DFT results

Task: estimate the PBEsol result for Hf$_{0.5}$Zr$_{0.5}$O$_2$ (polar orthorhombic Pca2₁) doped with Mg on 3.12% of the cation sublattice and charge-balanced by vacancies on 1.56% of O sites (ε$_{biax}$ = +2%, (111) film, one Zr$_{16}$Hf$_{15}$MgO$_{63}$ SQS, monodomain, axes: 1 long, 3 along P (P = 0 in fluorite)) (remark: not checked against measurements).
Answer: piezoelectric constant d33,f of a clamped film (along its normal) 0.59 pm/V

Q: What does HSE06 give for CaAg (Cmcm) (remark: not checked against measurements)?
A: The product ρλ of resistivity and mean free path (constant mean free path, along a) is 18.0 ×10⁻¹⁶ Ω m², the product ρλ of resistivity and mean free path (constant mean free path, along b) is 15.1 ×10⁻¹⁶ Ω m², the product ρλ of resistivity and mean free path (constant mean free path, along c) is 10.2 ×10⁻¹⁶ Ω m² and the product ρλ of resistivity and mean free path (constant mean free path, averaged over directions) is 13.6 ×10⁻¹⁶ Ω m².

Q: What does rev-vdW-DF2 give for an ordered monolayer of the amine C12H27N (R-NH2 → RNH2*, R = dodecyl) on clean Co(0001) (4.76 × 10¹⁴ molecules/cm², 1 per cell) (remark: this kind of calculation missed its lab check; such tilts were far too large)?
A: The tilt of the tails from the surface normal is 34 degrees.

Q: What does transition-state theory on HSE06-D3(BJ)//r²SCAN+rVV10 give for the reaction C3H7Cl2Si* + H2O → C3H8Cl2OSi + H* at a full inhibitor layer of trichloro(propyl)silane (bound by Si(nPr)Cl3 + H* → SiC3H7Cl2* + HCl; 2.6 per nm²) on amorphous Si$_3$N$_4$ with surface densities of 4.3 NH$_2$ and 4.3 NH per nm² (1.16 nm² periodic slab, gas held at 10 Pa) (remark: r2SCAN+rVV10 missed its lab check on layers' densities and losses; a higher saddle may lie on the way; its edge-sharing tetrahedra may be unusually reactive; one patch of a glass that a learned potential made; the loss may only thin the layer; the slab has a lower form)?
A: The log10 of the net rate per site in s⁻¹, ignoring competing reactions (150 °C) is -9.9, the log10 of the net rate per site in s⁻¹, ignoring competing reactions (250 °C) is -7.9, the log10 of the net rate per site in s⁻¹, ignoring competing reactions (350 °C) is -6.5 and the log10 of the net rate per site in s⁻¹, ignoring competing reactions (450 °C) is -5.5.

Task: estimate the rev-vdW-DF2//r²SCAN+rVV10 result for the etch reaction ZrF4(s) + 2 C2H6(g) → ZrF2(C2H5)2(g) + 2 HF(g) of ZrF$_4$ (bulk) (C2/c) (remark: only r2SCAN+rVV10 has a lab check's verdict).
Answer: overall reaction energy per atom removed 6.79 eV

Q: What does CCSD(T)//ωB97X-D3(BJ) give for the gas-phase dissociation AsHEt → AsH + C2H5 (remark: not checked against measurements)?
A: The bond dissociation energy at 0 K is 2.33 eV.

Task: estimate the r²SCAN result for an In atom (neighbours O at 2.01, 2.10, 2.14, 2.21, 2.39 and 2.51 Å; nearest metal Ga at 2.96 Å; 2.54 Å from the defect) at interstitial H (charge +1; as a hydroxyl; nearest metals Zn at 2.3 Å, In at 2.5 Å, Zn at 2.6 Å, In at 2.6 Å and In at 2.8 Å) in amorphous InGaZnO_x (In/Ga/Zn molar ratio 2/2/1) (remark: not checked against measurements; a learned potential made the glass; without the cell's charged background, about 0.2 eV higher per unit of positive charge; with the core hole its sign may differ).
Answer: initial-state In 1s binding-energy shift (relative to its element's mean in the defect-free film) -0.23 eV and initial-state In 1s binding-energy shift (relative to the same atom without the defect) 0.31 eV

Q: What does r²SCAN on PBEsol geometries give for Mo randomly substituted for Al in Mo$_3$Al (Pm-3n, #223) (3.1 defects per 100 lattice sites, i.e. 12% of the Al sublattice)?
A: The density of states at the Fermi level is 0.46 states/(eV atom).

Q: What does ωB97M(2)//PBE0-D3(BJ) give for the gas-phase reaction MoCl3(NMe2)2 → MoCl2(NMe2)2 + Cl (remark: a ground state's spin is unsure)?
A: The bond dissociation enthalpy at 298 K is 275.2 kJ/mol.

Task: estimate the a collision-limit estimate on PBE0-D3(BJ) result for the gas-phase reaction ReBr6 → ReBr5 + Br (remark: not checked against measurements; spin-orbit coupling is treated only roughly).
Answer: log10 of an upper bound on the high-pressure rate constant in s⁻¹ (200 °C) 10.1, log10 of an upper bound on the high-pressure rate constant in s⁻¹ (300 °C) 11.3 and log10 of an upper bound on the high-pressure rate constant in s⁻¹ (400 °C) 12.1

Q: What does scalar-relativistic r²SCAN give for a free pair of neutral beryllium and neon atoms (state: lowest found, energy reference: free atoms) (remark: not checked against measurements)?
A: The interaction energy (0.25 Å apart) is 638.9 eV, the interaction energy (0.3 Å apart) is 440.2 eV, the interaction energy (0.35 Å apart) is 322.8 eV, the interaction energy (0.4 Å apart) is 247.7 eV, the interaction energy (0.45 Å apart) is 190.9 eV and the interaction energy (0.5 Å apart) is 144.7 eV.

Q: What does PBE0-D3(BJ)/SMD//B3LYP-D4 give for the aqueous cleavage of the Si-N bond of Si(NH2)F2-N(SiH3)2 (a cluster model of silicon nitride) by HF2⁻ (3 further explicit waters, etchant at 1 mol/L, associative path) (remark: this method missed its lab check)?
A: The Gibbs energy of the reactant complex relative to the separated reactants (25 °C) is 27.9 kJ/mol, the Gibbs energy of the first transition state relative to the separated reactants (Si-F forms, 25 °C) is 39.2 kJ/mol, the Gibbs energy of the first intermediate relative to the separated reactants (adduct, 25 °C) is -1.4 kJ/mol, the Gibbs energy of the second transition state relative to the separated reactants (2 H transfers, 25 °C) is 5.6 kJ/mol, the Gibbs energy of the second intermediate relative to the separated reactants (adduct, 25 °C) is -25.8 kJ/mol and the Gibbs energy of the third transition state relative to the separated reactants (Si-O forms, 25 °C) is -1.0 kJ/mol.

Q: What does r²SCAN-D4/SMD//B3LYP-D4 give for Si-O bond breaking by acid hydrolysis (H$_3$O⁺, aqueous) in the Si(OH)$_2$F-OSiH$_3$ cluster model of SiO$_2$ (6 extra explicit H2O, [etchant] = 1 M, associative pathway) (remark: this method missed its lab check; in ωB97M-V/SMD it lies below a neighboring minimum, so is no barrier from that side; probably too high, as the hydronium must stay beside the bond)?
A: The Gibbs energy of the second transition state relative to the separated reactants (H transfer, 25 °C) is 47.8 kJ/mol and the Gibbs energy of the third transition state relative to the separated reactants (2 H transfers, 25 °C) is 52.2 kJ/mol.

Task: estimate the PBE0-D3(BJ) result for gaseous Zr(NMe2)3(NEt2).
Answer: dipole moment 0.30 D, HOMO energy -5.62 eV, theoretical HOMO-LUMO gap 5.35 eV, zero-point energy 1001.7 kJ/mol, standard entropy at 298 K 673 J/(mol K) and harmonic wavenumber of the strongest infrared band 2957 cm-1

Task: estimate the PBEsol on HSE06 geometries result for a C dangling bond (backed by three C, a C on a Si site of the top layer) with added OH (charge 0; 0.2 Å into the amorphous SiO2 from the interface at the Si face (0001) of 4H-SiC; nearest its centre are O at 0.5 Å, H at 0.9 Å and C at 1.1 Å) in a stack of SiO$_2$ on the {0001} faces of 4H-SiC (structural model 4) (remark: atoms' shifts narrowly missed their lab check; one small model of the interface).
Answer: initial-state Si 2p binding-energy shift caused by the defect (one atom 3.4 Å from the defect's centre) -0.02 eV, initial-state O 1s binding-energy shift caused by the defect (one atom 3.4 Å from the defect's centre) 0.06 eV, initial-state Si 2p binding-energy shift caused by the defect (one atom 3.8 Å from the defect's centre) 0.01 eV, initial-state Si 2p binding-energy shift caused by the defect (mean over 2 atoms 3.9 Å from the defect's centre) 0.01 eV and initial-state C 1s binding-energy shift caused by the defect (one atom 4.1 Å from the defect's centre) 0.00 eV

Q: What does ωB97M-V without VV10//ωB97X-D3(BJ) give for gaseous Ru(dmbd) (name: (2,3-dimethylbutadiene)ruthenium) (remark: not checked against measurements)?
A: The mean static electronic polarizability is 15.8 Å³.

Task: estimate the PBEsol result for the Al adatom on Al/Ni-terminated CsCl-type NiAl(110) (ideal cut) (remark: not checked against measurements).
Answer: effective formation energy (against the bulk, stoichiometric crystal at 300 °C) 1.18 eV

Task: estimate the r²SCAN+rVV10//rev-vdW-DF2 result for a layer of atomically adsorbed chlorine on the (010) face of NiSi terminated by Ni and Si (indexed with b < a < c) (A = 1.16 nm²) (remark: not checked against measurements; the surface itself rearranges; at best metastable in rev-vdW-DF2).
Answer: mean formation energy per adsorbate (12.1 per nm², against Cl2(g)) -1.55 eV

Task: estimate the LAK on r²SCAN geometries result for an O atom (bonded to 3 In at 2.06 to 2.18 Å) in non-crystalline In$_2$O$_3$ (melt-quench model no. 3, without defects) (remark: such values missed their lab check; a learned potential made the glass).
Answer: quadrupole coupling C_Q of ¹⁷O 2.62 MHz

Task: estimate the HSE06 on r²SCAN+rVV10 geometries result for tetragonal P42/nmc ZrO$_2$ co-doped with Y on 3.12% of cation sites and F on 1.56% of anion sites (no applied stress, one SQS realization with cell contents Zr$_{31}$YO$_{63}$F) (remark: not checked against measurements).
Answer: theoretical band gap (counting any defect levels) 5.69 eV

Task: estimate the r²SCAN result for an In atom (bonded to 5 O and 1 H; to 6 O without the defect; 2.17 Å from the defect) at an O vacancy holding one H (charge +1; as H on metal; the missing O was bonded to 3 In; nearest metals In at 2.0 Å, In at 2.1 Å, In at 2.2 Å, In at 3.7 Å and In at 3.7 Å) in amorphous In-Ga oxide (In:Ga = 3:1) (remark: such values missed their lab check, which had only other elements; a learned potential made the glass).
Answer: quadrupole coupling C_Q of ¹¹⁵In -152 MHz and field-gradient asymmetry η 0.72

Q: What does CCSD(T)//PBE0-D3(BJ) give for the gas-phase reaction GeMe3(OiPr) → GeMe3(OH) + propene (remark: not checked against measurements)?
A: The activation enthalpy at 298 K (one step) is 262.3 kJ/mol.

Q: What does rev-vdW-DF2//r²SCAN+rVV10 give for the reaction SiMe3(OMe) → SiMe3* + OMe* (SiMe3(OMe) = methoxytrimethylsilane) on clean Cu(111) (supercell area of 0.88 nm²) (remark: not checked against measurements)?
A: The reaction energy (from the separated reactants to the adsorbed products) is 0.22 eV.

Task: estimate the r²SCAN-D4//PBE0-D3(BJ) result for the gas-phase reaction Al(C2H5)2Br → AlH(C2H5)Br + C2H4 (remark: the same calculation in ωB97M-V missed its lab check on main-group barriers; the saddle lies below the separated products).
Answer: activation enthalpy at 298 K (one step) 120.5 kJ/mol

Task: estimate the r²SCAN result for an O atom (neighbours Zn at 1.92 Å (which has 4 O), Zn at 1.95 Å (4 O), In at 2.20 Å (5 O), In at 2.28 Å (5 O); 2.63 Å from the defect) at an O vacancy holding two H (charge +1; as two H on metals; the missing O was bonded to 1 In, 1 Ga and 2 Zn; nearest metals In at 1.8 Å, Zn at 2.2 Å, Zn at 2.2 Å, Ga at 2.3 Å and Zn at 3.5 Å) in amorphous In-Ga-Zn oxide (In:Ga:Zn = 2:1:1) (remark: a learned potential made the glass; the structure isn't a minimum in HSE06; this form is never the stable one in HSE06).
Answer: net s spin on the atom (in its PAW sphere) 0.002 electrons and net p spin on the atom (in its PAW sphere) 0.067 electrons

Task: estimate the HSE06 result for the silicon self-interstitial in zinc blende SiGe (F-43m, #216) (an ordered alloy, charge +1, spin 1/2, about C1 symmetry, nucleus: Ge with 5 Si at 2.39 to 2.76 Å and 2 Ge at 2.49 to 2.77 Å, part of the defect, 2.39 Å from the atom with the most spin) (remark: this charge is never the stable one; sensitive to the k-mesh; rough, as it's sensitive to the k-mesh; the isotropic part lacks core polarization).
Answer: principal ⁷³Ge hyperfine value (smallest in size) -7.67 MHz, principal ⁷³Ge hyperfine value (middle in size) 9.98 MHz and principal ⁷³Ge hyperfine value (largest in size) 11.9 MHz

Task: estimate the PBEsol on r²SCAN geometries result for slip by 1/2[1-10] on (111) in InAs (F-43m) (in the shuffle set, under 3% tensile strain along the plane's normal, counting the work against that constant stress) (remark: not checked against measurements).
Answer: unstable stacking fault energy (relaxed only along the normal) 761 mJ/m²

Q: What does r²SCAN-D4//ωB97X-D3(BJ) give for the gas-phase electron-impact dissociative ionization FeF$_2$(CO) + e⁻ → F⁺ + FeF(CO) + 2e⁻ (remark: not checked against measurements)?
A: The thermochemical threshold energy at 0 K is 22.03 eV.

Task: estimate the rev-vdW-DF2 result for Cu(hfac)2 adsorbed on Al-terminated θ-CuAl2(001) precovered with 0.5 hfac per nm² (1.83 nm² cell, hfac: hexafluoroacetylacetonate) (remark: this method missed its lab check on clean surfaces; an adsorbed state may be short-lived; it may split as it lands).
Answer: adsorption energy (negative if bound) -5.82 eV and change in adsorption energy from the clean surface (positive if weaker) 0.34 eV

Q: What does HSE06 give for scandium on a lattice site in c-Si (charge 0, spin 1/2, about Cs symmetry, nucleus: Si with 4 Si at 2.32 to 2.36 Å, 2.32 Å from the atom with the most spin, mean of 2 alike) (remark: sensitive to the k-mesh)?
A: The net spin on the atom (in its Voronoi cell) is 0.015 electrons, the net s spin on the atom (in its PAW sphere) is -0.001 electrons and the net d spin on the atom (in its PAW sphere) is 0.004 electrons.

Task: estimate the TASK on r²SCAN geometries result for β-phase Ga$_2$O$_3$ (C2/m) at a doping level of 1.6×10²¹ cm⁻³ (Ta substituting for 4.17% of the Ga atoms) (neutral dopants periodically arranged on sites with 6-fold oxygen coordination, undoped lattice constants from r2SCAN, SOC omitted) (remark: the same calculation in HSE06 missed its lab check; dopant states pin the Fermi level, so the carrier count is an estimate).
Answer: optical effective mass along a (undoped host with as many electrons in rigid bands) 0.478 m_e, optical effective mass along b (undoped host with as many electrons in rigid bands) 0.452 m_e and optical effective mass normal to a and b (undoped host with as many electrons in rigid bands) 0.447 m_e

Q: What does PBEsol ΔSCF on r²SCAN+rVV10 geometries give for a Cl atom (in Cl2H2NSi; bonded to Si; one of 2 alike) of the adsorbed product of the step O-SiCl3* + NH3 → O-SiCl2(NH2)* + HCl (earlier: SiCl4 binds at O-H and loses Cl as HCl) on α-cristobalite SiO$_2$(101) surface with 4.9 single silanol groups per nm² (θ = 0.61 nm⁻²) (remark: not checked against measurements; the product may have lower forms)?
A: The core-level Cl 2p3/2 binding-energy shift (relative to Cl bonded to Si in gaseous SiCl4) is -0.89 eV.